{"formula": "an extra Ge atom in amorphous SiOCN with 11% H", "case": "charge +1, mean over cells' lowest sites", "xc": "DFT-r2SCAN", "remark": "the glass is a bond-switching model", "Bader charge of Ge [e]": 0.70, "total magnetic moment [μ_B]": 1}
{"formula": "wurtzite AlN", "sg": "P63mc", "case": "Ge on Al's site next to a vacancy of N, charge -2, atom: Ge with 3 N at 2.34 to 2.86 Å and 4 Al at 2.36 to 2.89 Å, part of the defect", "xc": "DFT-r2SCAN", "Ge Bader charge q (ground state) [e]": -1.48}
{"formula": "Mo2C (dimolybdenum carbide)", "sg": "Pbcn, No. 60", "case": "vacancy-mediated migration of Ge, on the Mo site, paired with a V_Mo, axes a < c < b", "xc": "DFT-r2SCAN", "Bader atomic charge of germanium in the transition-state configuration [e]": 0.26, "local magnetic moment on Ge in the transition state [μ_B]": 0, "V_rel (saddle point) [Å^3]": -1.2, "nearest germanium-carbon distance at the transition state [Å]": 2.14, "nearest germanium-molybdenum distance at the transition state [Å]": 2.45}
{"formula": "pristine Si0.5Ge0.5(100) with buckled dimers in a p(2×2) arrangement", "case": "surface Ge atom (bonded to 3 Si, and to Sn of the adsorbate; 0.5 Å below the adsorbate-free surface's top heavy atom) beside reacted Sn(NMe2)4 (split into C6H18N3Sn (on Ge and Si) and C2H6N (on Si)), surface coverage 0.82 nm⁻²", "xc": "r2SCAN on r2SCAN+rVV10 geometries", "remark": "one random arrangement of the alloy; other products may be lower", "ground-state QTAIM charge of Ge [e]": -0.39, "q_Bader(Ge) with the core hole (hole charge included) [e]": -0.93}
{"formula": "VN (vanadium nitride)", "sg": "P-6m2, No. 187", "case": "Ge(i) diffusion", "xc": "DFT-r2SCAN", "Bader atomic charge of germanium in the transition-state configuration [e]": 1.01, "local magnetic moment on Ge in the transition state [μ_B]": 0, "V_rel (saddle point) [Å^3]": 21.3, "nearest germanium-nitrogen distance at the transition state [Å]": 1.73, "nearest germanium-vanadium distance at the transition state [Å]": 2.10}
{"formula": "HfC (hafnium carbide)", "sg": "Fm-3m, No. 225", "case": "one excess Ge atom, occupying a C site after displacing its C atom", "xc": "DFT-r2SCAN", "Bader charge on Ge [e]": -0.89, "μ(Ge) [μ_B]": 0, "relaxation volume [Å^3]": 19.7, "minimum Ge-C distance [Å]": 2.07, "minimum Ge-Hf distance [Å]": 2.51}
{"formula": "bare Ge(100), with buckled dimers (p(2×2))", "case": "surface Ge atom (bonded to 3 Ge, and to As of the adsorbate; 0.7 Å below the adsorbate-free surface's top heavy atom) beside intact adsorbed AsH3, coverage 0.78 per nm²", "xc": "r2SCAN on r2SCAN+rVV10 geometries", "remark": "at best metastable, as a reacted form is lower", "ground-state QTAIM charge of Ge [e]": 0.05, "q_Bader(Ge) with the core hole (hole charge included) [e]": -0.17}
{"formula": "extra germanium atom in sp² amorphous BN", "case": "defect charge +1, energetically preferred site of each cell, arithmetic mean over cells", "xc": "DFT-r2SCAN", "remark": "the glass is a bond-switching model; the guest binds to a flaw of the glass in some cells", "Bader charge of Ge [e]": 0.95, "total magnetic moment [μ_B]": 1}
{"formula": "CoSi2 (cobalt disilicide)", "sg": "Fm-3m, No. 225", "case": "cleavage along a (111) plane doped with Ge at Si sites, fluorite-type structure, 2.05 Ge per nm² (1 per 4 primitive surface cells), charge-neutral cell, cleaved between atomic planes 1.53 Å apart, Si-terminated on both sides, Ge on the relaxed surface after cleavage", "xc": "DFT-r2SCAN", "Bader charge on Ge [e]": 0.18, "minimum Ge-Co distance [Å]": 2.352, "vertical position of Ge with respect to the outermost host atom (positive outward) [Å]": 0.24}
{"formula": "amorphous W50Si20N30 with one W atom replaced by Ge", "case": "arithmetic mean over sites", "xc": "DFT-r2SCAN", "remark": "a learned potential made the glass", "Bader charge of Ge [e]": 0.35, "VB(Ge) [Å^3]": 14.4, "magnetic moment per Ge atom [μ_B]": 0, "minimum interatomic distance to Ge [Å]": 2.07}